Computed values

Task: estimate the r2SCAN result for the (11-20) surface of CoAl5 (P-3m1) (8.4 Å film).
Answer: spin polarisation near the Fermi level -17.10 % and largest spin moment on one atom 1.372 μB